DFT results

CsCl-type TiZn, (110)-oriented surface, 6.6 Å thick / PBEsol / surface energy 2.08 J/m2
MgS2 [R-3m], (11-20) surface, 9.8 Å film / vdW-DF-cx (remark: doubtful: it includes the strain energy of another functional's geometry) / surface energy 0.82 J/m2